Relaxed structures from a DFT study of an adlayer of atomic Rh on Rh(100)

They can include metastable forms and reference structures, such as a clean host or a free molecule. Learned potentials proposed many of the starting structures, and made any amorphous part.

A slab (Rh90), relaxed in rev-vdW-DF2 with the first 48 atoms held:
90
Lattice="10.7803 0 0 0 10.7803 0 0 0 25" pbc="T T F"
Rh 0 0 6
Rh 2.695 0 6
Rh 5.39 0 6
Rh 8.085 0 6
Rh 0 2.695 6
Rh 2.695 2.695 6
Rh 5.39 2.695 6
Rh 8.085 2.695 6
Rh 0 5.39 6
Rh 2.695 5.39 6
Rh 5.39 5.39 6
Rh 8.085 5.39 6
Rh 0 8.085 6
Rh 2.695 8.085 6
Rh 5.39 8.085 6
Rh 8.085 8.085 6
Rh 1.347 1.347 7.906
Rh 4.043 1.347 7.906
Rh 6.738 1.347 7.906
Rh 9.433 1.347 7.906
Rh 1.347 4.043 7.906
Rh 4.043 4.043 7.906
Rh 6.738 4.043 7.906
Rh 9.433 4.043 7.906
Rh 1.347 6.738 7.906
Rh 4.043 6.738 7.906
Rh 6.738 6.738 7.906
Rh 9.433 6.738 7.906
Rh 1.347 9.433 7.906
Rh 4.043 9.433 7.906
Rh 6.738 9.433 7.906
Rh 9.433 9.433 7.906
Rh 0 0 9.811
Rh 2.695 0 9.811
Rh 5.39 0 9.811
Rh 8.085 0 9.811
Rh 0 2.695 9.811
Rh 2.695 2.695 9.811
Rh 5.39 2.695 9.811
Rh 8.085 2.695 9.811
Rh 0 5.39 9.811
Rh 2.695 5.39 9.811
Rh 5.39 5.39 9.811
Rh 8.085 5.39 9.811
Rh 0 8.085 9.811
Rh 2.695 8.085 9.811
Rh 5.39 8.085 9.811
Rh 8.085 8.085 9.811
Rh 1.355 1.347 11.723
Rh 4.047 1.343 11.726
Rh 9.42 1.345 11.721
Rh 6.739 1.353 11.744
Rh 1.352 4.041 11.718
Rh 4.052 4.036 11.719
Rh 6.739 4.045 11.747
Rh 9.419 4.039 11.72
Rh 1.352 6.739 11.718
Rh 4.052 6.744 11.719
Rh 6.739 6.735 11.747
Rh 9.419 6.742 11.72
Rh 1.355 9.433 11.723
Rh 4.047 9.438 11.726
Rh 6.739 9.428 11.744
Rh 9.42 9.435 11.721
Rh 0.001 0 13.572
Rh 2.746 0 13.643
Rh 5.397 0 13.563
Rh 2.732 2.653 13.62
Rh 5.392 2.692 13.613
Rh 10.779 2.696 13.57
Rh 2.707 5.39 13.567
Rh 5.424 5.39 13.641
Rh 10.768 5.39 13.561
Rh 2.732 8.127 13.62
Rh 5.392 8.088 13.613
Rh 10.779 8.084 13.57
Rh 8.036 0 13.653
Rh 8.044 2.697 13.655
Rh 8.057 5.39 13.651
Rh 8.044 8.083 13.655
Rh 1.322 1.342 15.392
Rh 9.466 1.345 15.387
Rh 1.349 4.038 15.39
Rh 9.493 4.041 15.403
Rh 3.992 4.07 15.378
Rh 1.349 6.742 15.39
Rh 3.992 6.71 15.378
Rh 9.493 6.74 15.403
Rh 1.322 9.439 15.392
Rh 9.466 9.435 15.386

A slab (Rh90), relaxed in rev-vdW-DF2 with the first 48 atoms held:
90
Lattice="10.7803 0 0 0 10.7803 0 0 0 25" pbc="T T F"
Rh 0 0 6
Rh 2.695 0 6
Rh 5.39 0 6
Rh 8.085 0 6
Rh 0 2.695 6
Rh 2.695 2.695 6
Rh 5.39 2.695 6
Rh 8.085 2.695 6
Rh 0 5.39 6
Rh 2.695 5.39 6
Rh 5.39 5.39 6
Rh 8.085 5.39 6
Rh 0 8.085 6
Rh 2.695 8.085 6
Rh 5.39 8.085 6
Rh 8.085 8.085 6
Rh 1.347 1.347 7.906
Rh 4.043 1.347 7.906
Rh 6.738 1.347 7.906
Rh 9.433 1.347 7.906
Rh 1.347 4.043 7.906
Rh 4.043 4.043 7.906
Rh 6.738 4.043 7.906
Rh 9.433 4.043 7.906
Rh 1.347 6.738 7.906
Rh 4.043 6.738 7.906
Rh 6.738 6.738 7.906
Rh 9.433 6.738 7.906
Rh 1.347 9.433 7.906
Rh 4.043 9.433 7.906
Rh 6.738 9.433 7.906
Rh 9.433 9.433 7.906
Rh 0 0 9.811
Rh 2.695 0 9.811
Rh 5.39 0 9.811
Rh 8.085 0 9.811
Rh 0 2.695 9.811
Rh 2.695 2.695 9.811
Rh 5.39 2.695 9.811
Rh 8.085 2.695 9.811
Rh 0 5.39 9.811
Rh 2.695 5.39 9.811
Rh 5.39 5.39 9.811
Rh 8.085 5.39 9.811
Rh 0 8.085 9.811
Rh 2.695 8.085 9.811
Rh 5.39 8.085 9.811
Rh 8.085 8.085 9.811
Rh 1.357 1.348 11.741
Rh 4.048 1.347 11.737
Rh 9.427 1.348 11.732
Rh 1.343 4.032 11.713
Rh 4.055 4.034 11.712
Rh 6.741 4.038 11.745
Rh 9.417 4.037 11.713
Rh 1.35 6.738 11.718
Rh 4.057 6.738 11.707
Rh 6.74 6.738 11.75
Rh 9.422 6.738 11.715
Rh 1.343 9.443 11.713
Rh 4.055 9.441 11.712
Rh 6.741 9.437 11.745
Rh 9.417 9.439 11.713
Rh 6.737 1.347 11.76
Rh 2.709 5.377 13.541
Rh 2.709 8.099 13.541
Rh 0.029 0.019 13.612
Rh 2.707 0.033 13.628
Rh 0.029 2.676 13.612
Rh 2.707 2.663 13.628
Rh 5.386 2.697 13.617
Rh 5.425 5.39 13.633
Rh 8.055 5.393 13.643
Rh 10.766 5.384 13.551
Rh 5.425 8.086 13.633
Rh 8.055 8.082 13.643
Rh 10.766 8.092 13.551
Rh 5.386 10.778 13.617
Rh 8.051 2.7 13.656
Rh 8.051 10.776 13.656
Rh 9.457 1.348 15.355
Rh 9.495 4.04 15.39
Rh 1.35 4.096 15.388
Rh 3.983 4.11 15.384
Rh 1.349 6.738 15.373
Rh 3.985 6.738 15.379
Rh 9.492 6.738 15.392
Rh 1.35 9.38 15.387
Rh 3.982 9.365 15.384
Rh 9.495 9.435 15.39

A slab (Rh90), relaxed in rev-vdW-DF2 with the first 48 atoms held:
90
Lattice="10.7803 0 0 0 10.7803 0 0 0 25" pbc="T T F"
Rh 0 0 6
Rh 2.695 0 6
Rh 5.39 0 6
Rh 8.085 0 6
Rh 0 2.695 6
Rh 2.695 2.695 6
Rh 5.39 2.695 6
Rh 8.085 2.695 6
Rh 0 5.39 6
Rh 2.695 5.39 6
Rh 5.39 5.39 6
Rh 8.085 5.39 6
Rh 0 8.085 6
Rh 2.695 8.085 6
Rh 5.39 8.085 6
Rh 8.085 8.085 6
Rh 1.347 1.347 7.906
Rh 4.043 1.347 7.906
Rh 6.738 1.347 7.906
Rh 9.433 1.347 7.906
Rh 1.347 4.043 7.906
Rh 4.043 4.043 7.906
Rh 6.738 4.043 7.906
Rh 9.433 4.043 7.906
Rh 1.347 6.738 7.906
Rh 4.043 6.738 7.906
Rh 6.738 6.738 7.906
Rh 9.433 6.738 7.906
Rh 1.347 9.433 7.906
Rh 4.043 9.433 7.906
Rh 6.738 9.433 7.906
Rh 9.433 9.433 7.906
Rh 0 0 9.811
Rh 2.695 0 9.811
Rh 5.39 0 9.811
Rh 8.085 0 9.811
Rh 0 2.695 9.811
Rh 2.695 2.695 9.811
Rh 5.39 2.695 9.811
Rh 8.085 2.695 9.811
Rh 0 5.39 9.811
Rh 2.695 5.39 9.811
Rh 5.39 5.39 9.811
Rh 8.085 5.39 9.811
Rh 0 8.085 9.811
Rh 2.695 8.085 9.811
Rh 5.39 8.085 9.811
Rh 8.085 8.085 9.811
Rh 1.347 1.347 11.725
Rh 4.044 1.348 11.731
Rh 6.734 1.351 11.719
Rh 9.434 1.353 11.723
Rh 1.343 4.039 11.731
Rh 4.042 4.042 11.728
Rh 6.737 4.042 11.728
Rh 9.434 4.048 11.739
Rh 1.343 6.733 11.719
Rh 4.044 6.728 11.718
Rh 6.744 6.737 11.719
Rh 9.432 6.729 11.738
Rh 1.346 9.44 11.715
Rh 4.043 9.435 11.726
Rh 6.738 9.438 11.717
Rh 9.435 9.428 11.726
Rh 0.04 0.031 13.622
Rh 2.697 0.046 13.636
Rh 5.355 0.029 13.624
Rh 0.006 2.701 13.61
Rh 2.691 2.695 13.556
Rh 5.347 2.689 13.644
Rh 8.116 2.731 13.621
Rh 2.688 5.333 13.633
Rh 0.01 5.381 13.611
Rh 5.36 5.357 13.616
Rh 8.116 5.396 13.646
Rh 2.687 8.085 13.562
Rh 5.404 8.092 13.57
Rh 8.107 8.056 13.623
Rh 10.751 8.057 13.623
Rh 8.085 10.778 13.579
Rh 9.408 1.323 15.377
Rh 6.77 1.361 15.379
Rh 6.73 4.04 15.357
Rh 6.675 6.73 15.395
Rh 1.412 6.768 15.373
Rh 4.038 6.759 15.381
Rh 1.35 9.404 15.387
Rh 4.036 9.405 15.387
Rh 6.735 9.437 15.405
Rh 9.443 9.462 15.391

A slab (Rh92), relaxed in rev-vdW-DF2 with the first 48 atoms held:
92
Lattice="10.7803 0 0 0 10.7803 0 0 0 25" pbc="T T F"
Rh 0 0 6
Rh 2.695 0 6
Rh 5.39 0 6
Rh 8.085 0 6
Rh 0 2.695 6
Rh 2.695 2.695 6
Rh 5.39 2.695 6
Rh 8.085 2.695 6
Rh 0 5.39 6
Rh 2.695 5.39 6
Rh 5.39 5.39 6
Rh 8.085 5.39 6
Rh 0 8.085 6
Rh 2.695 8.085 6
Rh 5.39 8.085 6
Rh 8.085 8.085 6
Rh 1.347 1.347 7.906
Rh 4.043 1.347 7.906
Rh 6.738 1.347 7.906
Rh 9.433 1.347 7.906
Rh 1.347 4.043 7.906
Rh 4.043 4.043 7.906
Rh 6.738 4.043 7.906
Rh 9.433 4.043 7.906
Rh 1.347 6.738 7.906
Rh 4.043 6.738 7.906
Rh 6.738 6.738 7.906
Rh 9.433 6.738 7.906
Rh 1.347 9.433 7.906
Rh 4.043 9.433 7.906
Rh 6.738 9.433 7.906
Rh 9.433 9.433 7.906
Rh 0 0 9.811
Rh 2.695 0 9.811
Rh 5.39 0 9.811
Rh 8.085 0 9.811
Rh 0 2.695 9.811
Rh 2.695 2.695 9.811
Rh 5.39 2.695 9.811
Rh 8.085 2.695 9.811
Rh 0 5.39 9.811
Rh 2.695 5.39 9.811
Rh 5.39 5.39 9.811
Rh 8.085 5.39 9.811
Rh 0 8.085 9.811
Rh 2.695 8.085 9.811
Rh 5.39 8.085 9.811
Rh 8.085 8.085 9.811
Rh 1.331 1.348 11.715
Rh 4.041 1.347 11.718
Rh 6.752 1.347 11.716
Rh 1.331 4.043 11.715
Rh 4.041 4.043 11.718
Rh 6.752 4.042 11.716
Rh 1.331 6.738 11.715
Rh 4.041 6.738 11.718
Rh 6.752 6.737 11.716
Rh 1.331 9.433 11.715
Rh 4.041 9.433 11.718
Rh 6.752 9.432 11.716
Rh 9.432 1.347 11.756
Rh 9.432 4.042 11.755
Rh 9.432 6.738 11.755
Rh 9.432 9.433 11.756
Rh 2.682 0 13.578
Rh 5.4 0 13.577
Rh 2.683 2.695 13.578
Rh 5.399 2.695 13.577
Rh 2.682 5.39 13.578
Rh 5.4 5.39 13.577
Rh 2.683 8.085 13.578
Rh 5.4 8.085 13.577
Rh 8.111 0 13.655
Rh 10.753 0 13.656
Rh 8.111 2.695 13.655
Rh 10.754 2.696 13.656
Rh 8.111 5.39 13.655
Rh 10.753 5.391 13.656
Rh 8.11 8.085 13.655
Rh 10.753 8.086 13.656
Rh 1.403 1.347 15.416
Rh 4.043 1.347 15.404
Rh 6.683 1.348 15.413
Rh 1.402 4.043 15.415
Rh 4.044 4.043 15.404
Rh 6.683 4.042 15.413
Rh 1.402 6.738 15.416
Rh 4.043 6.737 15.404
Rh 6.683 6.737 15.413
Rh 1.403 9.433 15.416
Rh 4.043 9.433 15.404
Rh 6.683 9.433 15.413

A slab (Rh92), relaxed in rev-vdW-DF2 with the first 48 atoms held:
92
Lattice="10.7803 0 0 0 10.7803 0 0 0 25" pbc="T T F"
Rh 0 0 6
Rh 2.695 0 6
Rh 5.39 0 6
Rh 8.085 0 6
Rh 0 2.695 6
Rh 2.695 2.695 6
Rh 5.39 2.695 6
Rh 8.085 2.695 6
Rh 0 5.39 6
Rh 2.695 5.39 6
Rh 5.39 5.39 6
Rh 8.085 5.39 6
Rh 0 8.085 6
Rh 2.695 8.085 6
Rh 5.39 8.085 6
Rh 8.085 8.085 6
Rh 1.347 1.347 7.906
Rh 4.043 1.347 7.906
Rh 6.738 1.347 7.906
Rh 9.433 1.347 7.906
Rh 1.347 4.043 7.906
Rh 4.043 4.043 7.906
Rh 6.738 4.043 7.906
Rh 9.433 4.043 7.906
Rh 1.347 6.738 7.906
Rh 4.043 6.738 7.906
Rh 6.738 6.738 7.906
Rh 9.433 6.738 7.906
Rh 1.347 9.433 7.906
Rh 4.043 9.433 7.906
Rh 6.738 9.433 7.906
Rh 9.433 9.433 7.906
Rh 0 0 9.811
Rh 2.695 0 9.811
Rh 5.39 0 9.811
Rh 8.085 0 9.811
Rh 0 2.695 9.811
Rh 2.695 2.695 9.811
Rh 5.39 2.695 9.811
Rh 8.085 2.695 9.811
Rh 0 5.39 9.811
Rh 2.695 5.39 9.811
Rh 5.39 5.39 9.811
Rh 8.085 5.39 9.811
Rh 0 8.085 9.811
Rh 2.695 8.085 9.811
Rh 5.39 8.085 9.811
Rh 8.085 8.085 9.811
Rh 1.339 1.348 11.723
Rh 4.047 1.348 11.722
Rh 6.736 1.347 11.732
Rh 9.432 1.347 11.733
Rh 1.34 4.042 11.722
Rh 4.047 4.042 11.723
Rh 6.736 4.043 11.733
Rh 9.432 4.043 11.733
Rh 1.342 6.734 11.72
Rh 4.045 6.733 11.72
Rh 6.738 6.731 11.722
Rh 9.432 6.731 11.723
Rh 1.342 9.437 11.721
Rh 4.045 9.437 11.72
Rh 6.737 9.439 11.722
Rh 9.431 9.439 11.723
Rh 5.421 0.032 13.643
Rh 8.083 0.043 13.648
Rh 10.746 0.033 13.646
Rh 2.694 2.695 13.585
Rh 5.432 2.694 13.648
Rh 8.084 2.695 13.562
Rh 10.736 2.696 13.649
Rh 8.085 5.347 13.648
Rh 2.694 5.397 13.597
Rh 5.422 5.358 13.644
Rh 10.747 5.357 13.645
Rh 0.006 8.085 13.598
Rh 2.693 8.085 13.598
Rh 5.382 8.086 13.596
Rh 8.084 8.085 13.585
Rh 2.694 10.773 13.597
Rh 1.374 1.357 15.409
Rh 4.016 1.357 15.406
Rh 1.375 4.033 15.41
Rh 4.017 4.033 15.406
Rh 1.342 6.73 15.424
Rh 4.05 6.731 15.423
Rh 6.747 6.764 15.408
Rh 9.424 6.765 15.408
Rh 1.343 9.439 15.424
Rh 4.051 9.439 15.423
Rh 6.746 9.406 15.408
Rh 9.422 9.406 15.407

A slab (Rh92), relaxed in rev-vdW-DF2 with the first 48 atoms held:
92
Lattice="10.7803 0 0 0 10.7803 0 0 0 25" pbc="T T F"
Rh 0 0 6
Rh 2.695 0 6
Rh 5.39 0 6
Rh 8.085 0 6
Rh 0 2.695 6
Rh 2.695 2.695 6
Rh 5.39 2.695 6
Rh 8.085 2.695 6
Rh 0 5.39 6
Rh 2.695 5.39 6
Rh 5.39 5.39 6
Rh 8.085 5.39 6
Rh 0 8.085 6
Rh 2.695 8.085 6
Rh 5.39 8.085 6
Rh 8.085 8.085 6
Rh 1.347 1.347 7.906
Rh 4.043 1.347 7.906
Rh 6.738 1.347 7.906
Rh 9.433 1.347 7.906
Rh 1.347 4.043 7.906
Rh 4.043 4.043 7.906
Rh 6.738 4.043 7.906
Rh 9.433 4.043 7.906
Rh 1.347 6.738 7.906
Rh 4.043 6.738 7.906
Rh 6.738 6.738 7.906
Rh 9.433 6.738 7.906
Rh 1.347 9.433 7.906
Rh 4.043 9.433 7.906
Rh 6.738 9.433 7.906
Rh 9.433 9.433 7.906
Rh 0 0 9.811
Rh 2.695 0 9.811
Rh 5.39 0 9.811
Rh 8.085 0 9.811
Rh 0 2.695 9.811
Rh 2.695 2.695 9.811
Rh 5.39 2.695 9.811
Rh 8.085 2.695 9.811
Rh 0 5.39 9.811
Rh 2.695 5.39 9.811
Rh 5.39 5.39 9.811
Rh 8.085 5.39 9.811
Rh 0 8.085 9.811
Rh 2.695 8.085 9.811
Rh 5.39 8.085 9.811
Rh 8.085 8.085 9.811
Rh 1.34 1.348 11.72
Rh 4.052 1.348 11.721
Rh 6.742 1.347 11.728
Rh 1.333 4.041 11.723
Rh 4.042 4.04 11.715
Rh 6.747 4.039 11.722
Rh 9.436 4.04 11.739
Rh 1.341 6.738 11.713
Rh 4.047 6.738 11.725
Rh 6.744 6.738 11.71
Rh 9.435 6.738 11.734
Rh 1.334 9.434 11.723
Rh 4.042 9.436 11.715
Rh 6.747 9.437 11.722
Rh 9.436 9.436 11.739
Rh 9.431 1.348 11.756
Rh 5.431 0.029 13.635
Rh 8.087 0.002 13.617
Rh 2.699 2.696 13.583
Rh 5.431 2.666 13.635
Rh 8.086 2.693 13.617
Rh 2.687 5.394 13.588
Rh 5.393 5.381 13.584
Rh 8.109 5.364 13.635
Rh 10.763 5.364 13.649
Rh 2.687 8.082 13.588
Rh 5.393 8.094 13.584
Rh 8.109 8.111 13.635
Rh 10.763 8.111 13.649
Rh 2.699 10.779 13.583
Rh 10.745 0.005 13.657
Rh 10.745 2.69 13.657
Rh 1.389 1.348 15.396
Rh 4.026 1.347 15.414
Rh 1.4 4.036 15.421
Rh 4.042 4.038 15.41
Rh 6.684 4.101 15.415
Rh 1.344 6.738 15.42
Rh 4.039 6.738 15.418
Rh 6.74 6.738 15.406
Rh 9.429 6.738 15.391
Rh 1.4 9.44 15.421
Rh 4.042 9.438 15.41
Rh 6.684 9.375 15.415

A slab (Rh92), relaxed in rev-vdW-DF2 with the first 48 atoms held:
92
Lattice="10.7803 0 0 0 10.7803 0 0 0 25" pbc="T T F"
Rh 0 0 6
Rh 2.695 0 6
Rh 5.39 0 6
Rh 8.085 0 6
Rh 0 2.695 6
Rh 2.695 2.695 6
Rh 5.39 2.695 6
Rh 8.085 2.695 6
Rh 0 5.39 6
Rh 2.695 5.39 6
Rh 5.39 5.39 6
Rh 8.085 5.39 6
Rh 0 8.085 6
Rh 2.695 8.085 6
Rh 5.39 8.085 6
Rh 8.085 8.085 6
Rh 1.347 1.347 7.906
Rh 4.043 1.347 7.906
Rh 6.738 1.347 7.906
Rh 9.433 1.347 7.906
Rh 1.347 4.043 7.906
Rh 4.043 4.043 7.906
Rh 6.738 4.043 7.906
Rh 9.433 4.043 7.906
Rh 1.347 6.738 7.906
Rh 4.043 6.738 7.906
Rh 6.738 6.738 7.906
Rh 9.433 6.738 7.906
Rh 1.347 9.433 7.906
Rh 4.043 9.433 7.906
Rh 6.738 9.433 7.906
Rh 9.433 9.433 7.906
Rh 0 0 9.811
Rh 2.695 0 9.811
Rh 5.39 0 9.811
Rh 8.085 0 9.811
Rh 0 2.695 9.811
Rh 2.695 2.695 9.811
Rh 5.39 2.695 9.811
Rh 8.085 2.695 9.811
Rh 0 5.39 9.811
Rh 2.695 5.39 9.811
Rh 5.39 5.39 9.811
Rh 8.085 5.39 9.811
Rh 0 8.085 9.811
Rh 2.695 8.085 9.811
Rh 5.39 8.085 9.811
Rh 8.085 8.085 9.811
Rh 1.344 1.359 11.715
Rh 4.051 1.354 11.717
Rh 6.742 1.357 11.735
Rh 9.423 1.351 11.716
Rh 1.354 4.044 11.741
Rh 4.042 4.046 11.745
Rh 9.433 4.043 11.735
Rh 1.344 6.725 11.719
Rh 4.047 6.728 11.717
Rh 6.741 6.726 11.723
Rh 9.428 6.73 11.714
Rh 1.349 9.437 11.721
Rh 4.046 9.432 11.71
Rh 6.739 9.442 11.726
Rh 9.431 9.431 11.718
Rh 6.735 4.04 11.75
Rh 2.705 0.009 13.571
Rh 5.42 0.035 13.631
Rh 8.061 0.031 13.641
Rh 10.769 0.002 13.58
Rh 0.029 2.716 13.629
Rh 2.704 2.727 13.64
Rh 5.382 2.696 13.615
Rh 0.028 5.377 13.642
Rh 8.06 5.363 13.646
Rh 2.694 8.075 13.576
Rh 5.392 8.085 13.582
Rh 8.089 8.088 13.595
Rh 10.779 8.079 13.588
Rh 8.057 2.693 13.656
Rh 2.702 5.366 13.651
Rh 5.384 5.354 13.657
Rh 1.349 1.302 15.408
Rh 3.985 1.288 15.402
Rh 9.49 1.353 15.41
Rh 9.448 4.037 15.38
Rh 9.431 6.731 15.419
Rh 1.351 6.791 15.42
Rh 4.043 6.798 15.412
Rh 6.731 6.768 15.408
Rh 1.35 9.434 15.405
Rh 4.044 9.433 15.407
Rh 6.735 9.413 15.412
Rh 9.43 9.435 15.419

A slab (Rh94), relaxed in rev-vdW-DF2 with the first 48 atoms held:
94
Lattice="10.7803 0 0 0 10.7803 0 0 0 25" pbc="T T F"
Rh 0 0 6
Rh 2.695 0 6
Rh 5.39 0 6
Rh 8.085 0 6
Rh 0 2.695 6
Rh 2.695 2.695 6
Rh 5.39 2.695 6
Rh 8.085 2.695 6
Rh 0 5.39 6
Rh 2.695 5.39 6
Rh 5.39 5.39 6
Rh 8.085 5.39 6
Rh 0 8.085 6
Rh 2.695 8.085 6
Rh 5.39 8.085 6
Rh 8.085 8.085 6
Rh 1.347 1.347 7.906
Rh 4.043 1.347 7.906
Rh 6.738 1.347 7.906
Rh 9.433 1.347 7.906
Rh 1.347 4.043 7.906
Rh 4.043 4.043 7.906
Rh 6.738 4.043 7.906
Rh 9.433 4.043 7.906
Rh 1.347 6.738 7.906
Rh 4.043 6.738 7.906
Rh 6.738 6.738 7.906
Rh 9.433 6.738 7.906
Rh 1.347 9.433 7.906
Rh 4.043 9.433 7.906
Rh 6.738 9.433 7.906
Rh 9.433 9.433 7.906
Rh 0 0 9.811
Rh 2.695 0 9.811
Rh 5.39 0 9.811
Rh 8.085 0 9.811
Rh 0 2.695 9.811
Rh 2.695 2.695 9.811
Rh 5.39 2.695 9.811
Rh 8.085 2.695 9.811
Rh 0 5.39 9.811
Rh 2.695 5.39 9.811
Rh 5.39 5.39 9.811
Rh 8.085 5.39 9.811
Rh 0 8.085 9.811
Rh 2.695 8.085 9.811
Rh 5.39 8.085 9.811
Rh 8.085 8.085 9.811
Rh 1.346 1.347 11.719
Rh 4.05 1.345 11.721
Rh 9.422 1.345 11.721
Rh 6.736 1.352 11.745
Rh 1.346 4.043 11.719
Rh 4.05 4.044 11.721
Rh 6.737 4.038 11.745
Rh 9.423 4.045 11.72
Rh 1.346 6.735 11.722
Rh 4.046 6.738 11.718
Rh 6.737 6.73 11.73
Rh 9.427 6.739 11.717
Rh 1.346 9.435 11.722
Rh 4.046 9.432 11.717
Rh 6.737 9.44 11.73
Rh 9.427 9.432 11.718
Rh 2.701 2.695 13.592
Rh 10.77 2.695 13.594
Rh 2.701 5.396 13.606
Rh 10.771 5.395 13.607
Rh 0 8.085 13.613
Rh 2.692 8.085 13.615
Rh 5.385 8.086 13.611
Rh 8.087 8.085 13.611
Rh 2.701 10.775 13.606
Rh 10.772 10.775 13.606
Rh 5.411 0.03 13.655
Rh 8.063 0.031 13.655
Rh 5.412 2.695 13.654
Rh 8.061 2.695 13.654
Rh 5.41 5.36 13.655
Rh 8.062 5.359 13.655
Rh 1.349 1.352 15.426
Rh 3.993 1.354 15.432
Rh 9.482 1.351 15.434
Rh 1.348 4.038 15.426
Rh 3.992 4.038 15.432
Rh 9.481 4.037 15.434
Rh 1.347 6.735 15.437
Rh 4.048 6.734 15.439
Rh 9.427 6.735 15.44
Rh 6.737 6.759 15.431
Rh 1.348 9.435 15.437
Rh 4.049 9.437 15.439
Rh 6.738 9.411 15.43
Rh 9.428 9.435 15.44

A slab (Rh94), relaxed in rev-vdW-DF2 with the first 48 atoms held:
94
Lattice="10.7803 0 0 0 10.7803 0 0 0 25" pbc="T T F"
Rh 0 0 6
Rh 2.695 0 6
Rh 5.39 0 6
Rh 8.085 0 6
Rh 0 2.695 6
Rh 2.695 2.695 6
Rh 5.39 2.695 6
Rh 8.085 2.695 6
Rh 0 5.39 6
Rh 2.695 5.39 6
Rh 5.39 5.39 6
Rh 8.085 5.39 6
Rh 0 8.085 6
Rh 2.695 8.085 6
Rh 5.39 8.085 6
Rh 8.085 8.085 6
Rh 1.347 1.347 7.906
Rh 4.043 1.347 7.906
Rh 6.738 1.347 7.906
Rh 9.433 1.347 7.906
Rh 1.347 4.043 7.906
Rh 4.043 4.043 7.906
Rh 6.738 4.043 7.906
Rh 9.433 4.043 7.906
Rh 1.347 6.738 7.906
Rh 4.043 6.738 7.906
Rh 6.738 6.738 7.906
Rh 9.433 6.738 7.906
Rh 1.347 9.433 7.906
Rh 4.043 9.433 7.906
Rh 6.738 9.433 7.906
Rh 9.433 9.433 7.906
Rh 0 0 9.811
Rh 2.695 0 9.811
Rh 5.39 0 9.811
Rh 8.085 0 9.811
Rh 0 2.695 9.811
Rh 2.695 2.695 9.811
Rh 5.39 2.695 9.811
Rh 8.085 2.695 9.811
Rh 0 5.39 9.811
Rh 2.695 5.39 9.811
Rh 5.39 5.39 9.811
Rh 8.085 5.39 9.811
Rh 0 8.085 9.811
Rh 2.695 8.085 9.811
Rh 5.39 8.085 9.811
Rh 8.085 8.085 9.811
Rh 1.347 1.347 11.74
Rh 4.035 1.347 11.727
Rh 6.738 1.347 11.724
Rh 9.44 1.347 11.727
Rh 1.347 4.036 11.728
Rh 4.043 4.043 11.71
Rh 6.738 4.049 11.727
Rh 9.433 4.042 11.71
Rh 1.347 6.737 11.724
Rh 4.049 6.737 11.727
Rh 6.737 6.737 11.74
Rh 9.425 6.737 11.727
Rh 1.348 9.439 11.727
Rh 4.042 9.432 11.71
Rh 6.738 9.426 11.727
Rh 9.433 9.433 11.71
Rh 5.378 2.705 13.599
Rh 8.097 2.705 13.599
Rh 2.705 5.378 13.599
Rh 10.769 5.379 13.599
Rh 2.707 8.096 13.599
Rh 10.768 8.095 13.599
Rh 5.378 10.769 13.599
Rh 8.095 10.768 13.599
Rh 0.021 0.021 13.652
Rh 2.673 0.021 13.652
Rh 0.022 2.673 13.653
Rh 2.672 2.672 13.652
Rh 5.412 5.411 13.653
Rh 8.063 5.411 13.652
Rh 5.412 8.063 13.652
Rh 8.062 8.063 13.652
Rh 4.086 1.346 15.436
Rh 6.738 1.348 15.42
Rh 9.387 1.346 15.434
Rh 4.042 4.041 15.438
Rh 6.737 3.996 15.435
Rh 9.432 4.042 15.438
Rh 1.347 4.086 15.435
Rh 1.348 6.738 15.419
Rh 3.997 6.737 15.433
Rh 9.476 6.736 15.435
Rh 1.346 9.386 15.433
Rh 4.043 9.433 15.438
Rh 9.431 9.432 15.438
Rh 6.737 9.477 15.435
